With Meep, on r²SCAN with the gap of HSE06, we obtain for Sr$_{3}$Ca$_{2}$Ge$_{2}$N$_{6}$ in #15 a polarization extinction ratio (PER) of the wire grid at 193 nm of 38.1 dB and a wire-grid transmission for the passed polarisation at 193 nm of 27 %. Calculations on GaAlS$_{3}$ in #9 with Meep, on r²SCAN with the gap of HSE06 yield a polarization extinction ratio (PER) of the wire grid at 193 nm of 35.6 dB and a wire-grid transmission for the passed polarisation at 193 nm of 19 %. With Meep, on r²SCAN with the gap of HSE06, we obtain for LuBiCl$_{6}$ in #38 a polarization extinction ratio (PER) of the wire grid at 193 nm of 26.9 dB and a wire-grid transmission for the passed polarisation at 193 nm of 28 %. With an index that was given by hand, we obtain for Pb$_{2}$ScSbO$_{6}$ in #146 (gap: HSE06, wavelength: 193, period: 100, width: 30, height: 150) (remark: with an index that was given by hand) a polarization extinction ratio (PER) of the wire grid at 193 nm of 51.2 dB, a wire-grid transmission for the passed polarisation at 193 nm of 28 %, a 193 nm refractive index (RI) of the film of 2.19 and an extinction coefficient κ of the film at a wavelength of 193 nm of 1.19. With Meep, on r²SCAN, we obtain for BaOs$_{2}$Si$_{2}$ in #70 (gap: HSE06, wavelength: 193, period: 100, width: 30, height: 150) a polarization extinction ratio (PER) of the wire grid at 193 nm of 26.5 dB and a wire-grid transmission for the passed polarisation at 193 nm of 28 %. Calculations on GaNbO4 in C2/m with Meep, on r²SCAN with the gap of HSE06 yield a polarization extinction ratio (PER) of the wire grid at 193 nm of 41.6 dB and a wire-grid transmission for the passed polarisation at 193 nm of 18 %. With Meep, on r²SCAN, we obtain for La2AsCl2 in R-3m a polarization extinction ratio (PER) of the wire grid at 193 nm of 33.7 dB and a wire-grid transmission for the passed polarisation at 193 nm of 28 %. Calculations on Sb$_{3}$AsO$_{6}$ in #166 with Meep, on r²SCAN+rVV10 with the gap of HSE06 yield a polarization extinction ratio (PER) of the wire grid at 193 nm of 35.5 dB and a wire-grid transmission for the passed polarisation at 193 nm of 24 %.